crystal & space group & case & measured & method & remark & electron affinity [eV] \\
\hline
NaCl-type SrO & - & (110)-oriented surface, thickness t = 5.4 Å & SrO (Fm-3m): electron affinity 1 eV & PBEsol & - & 1.73 \\
PbSnTe2 & - & (110) film, about 10 Å thick ({100} on the underlying cubic axes), with Ge for the outermost Sn & - & PBEsol & - & 4.19 \\
Sc4InN5 & I4/m & (001) surface, 4.5 Å film & - & r2SCAN+rVV10 & - & 2.17 \\
NaLaO2 & - & (110) slab, ~8 Å thick, outermost La replaced by Lu & - & PBE & - & 2.30 \\
BiSbTeSe2 & - & nanosheet & - & PW91 & doubtful & 4.77 \\
baddeleyite-type TaNO & - & (001)-oriented surface, thickness t = 7.7 Å & - & PBE0@PBE & - & 4.20 \\
rhombohedral PtSnMoSe6 & R3, #146 & nanosheet, 2L & - & LDA & doubtful: the cells may differ in a second way, such as a distortion that only some of them made, so their differences needn't come from the stated change & 5.35 \\
BP & - & (110) slab, ~10 Å thick, outermost P replaced by N & - & vdW-DF-cx & - & 4.26 \\